| Compound | System | Functional | Remark | Ground-state Bader charge of Ir [e] | Bader charge of Ir with the core hole (hole charge included) [e] | Range of initial-state Ir 4f7/2 core-level shifts among like atoms (max − min) [eV] |
|---|---|---|---|---|---|---|
| bare Ir(111) slab | surface Ir atom (bonded to 9 Ir, and to I of the adsorbate; level with the adsorbate-free surface's top heavy atom; one of 6 alike) beside reacted HfI4 (split into HfI3 (on Ir) and I (on Ir)), surface coverage 0.98 nm⁻² | r2SCAN on r2SCAN+rVV10 geometries | other products may be lower | -0.06 | -0.21 | 0.09 |